{"compound": "TaMo2C (tantalum molybdenum carbide)", "space_group": "P63/mmc", "system": "(11-20) face, 6.0 Å film", "method": "optB88-vdW", "remark": "doubtful: the cells may differ in a second way, such as a distortion that only some of them made, so their differences needn't come from the stated change", "work function [eV]": 3.83}